Simulation summary

GaAlO3 [Pna2_1, orthorhombic], Ga on the Al site, at (0.19, 0.16, 0.41) on Wyckoff site 4a, growth optimized to form this defect by r2SCAN with HSE06 band edges -> defect formation energy with E_F halfway between the VBM and CBM 0.05 eV
BaTi0.524Zr0.476O3 [Pm-3m, cubic], random solid solution by r²SCAN -> heat of mixing 1.9 meV per atom, Ω (regular solution model) 0.039 eV per shared site, ρ 6.09 g/cc, deviation from Vegard's law, (V − V_Vegard)/V_Vegard 0.9 %
Ag2AlBS4 [I-4, tetragonal], Ni incorporated on the Al sublattice, in the growth limit that most favours this defect by r2SCAN with HSE06 band edges -> energy of formation for net charge -3 with the electron chemical potential at the VBM 7.95 eV
β-Ga2O3 [C2/m, monoclinic], C–In complex (C_O–In_Ga) by HSE06 (remark: C_O–In_Ga(+4) may not be converged) -> (4+/3+) charge transition level above the VBM 2.08 eV, (4+/3+) charge transition level below the CBM 2.10 eV